La2Ni4Sb2CN (space group C2/m, monoclinic) by DFT (LDA) (remark: doubtful: it includes the strain energy of another functional's geometry) → ΔH_mix relative to LaNi2SbN (Cmcm) and LaNi2SbC (Cmcm) 3.841 meV per atom